DFT results

Compound & Symmetry & Theory & Remark & Formation energy from the elements [eV atom⁻¹] \\
\hline
NaLaZr$_{2}$O$_{6}$ & Pmm2 & DFT (r2SCAN) & doubtful: it includes the strain energy of another functional's geometry & -3.49 \\
NaGeN & P63mc & PET-OMat-S (machine-learned potential) & - & -0.18 \\
Au5CuSn2 & Pmm2 & DFT-PBEsol & - & -0.06 \\
Ca2AlBiO6 & Fm-3m & DFT (r2SCAN) & - & -2.42 \\
SnZn$_{3}$Se$_{2}$Te$_{2}$ & Pm & DFT (LDA) & doubtful: it includes the strain energy of another functional's geometry & -0.25 \\
Ti$_{3}$CN$_{2}$ & Immm & revPBE & doubtful: it includes the strain energy of another functional's geometry & -1.53 \\
YNiAl & P$\bar{6}$2m & LAK & doubtful: it includes the strain energy of another functional's geometry & -0.52 \\
Lu$_{2}$GaAlO$_{6}$ & Cm & DFT-PBEsol & - & -3.01 \\
Al$_{4}$TeSe$_{2}$S & R3m & DFT (LDA) & - & -0.62 \\
Hf2ZrSiO8 & Cmmm & DFT-PBEsol & - & -3.27 \\
Ruddlesden-Popper Sr$_{2}$HfO$_{4}$ & - & MS2 & doubtful: it includes the strain energy of another functional's geometry & -3.35 \\
Pb$_{2}$TiHfO$_{6}$ & P4/mmm & revTPSS & doubtful: it includes the strain energy of another functional's geometry & -2.44 \\